Computed values

Compound & Symmetry & Case & Functional & Result \\
\hline
cubic Cs$_2$VPbI$_6$ & Fm$\bar{3}$m & - & HSE06 hybrid DFT & net magnetization 0.30 μB/atom \\
orthorhombic Mo$_7$CrN$_8$ & Pmm2 & -1.2% isotropic strain within the (001) plane & GGA-PBEsol & maximum first-shell Mo–neighbour separation r$_{max}$ 2.201 Å; perpendicular strain ε$_⊥$ along the (001) normal 0.832 % \\